With r2SCAN, we obtain for ordered NiGe<sub>0.125</sub>Si<sub>0.875</sub> (#2) (remark: +1.04 eV on another face) a ΔE<sub>ad</sub>(COOH) − ΔE<sub>ad</sub>(HCOO) from DFT with r²SCAN of 1.252 eV.
With r2SCAN, we obtain for BaSr<sub>2</sub>Au<sub>8</sub>Sn<sub>3</sub> (#58) (slab: large) (remark: +1.02 eV on another face) a ΔE<sub>ad</sub>(COOH) − ΔE<sub>ad</sub>(HCOO) from DFT with r²SCAN of 1.561 eV.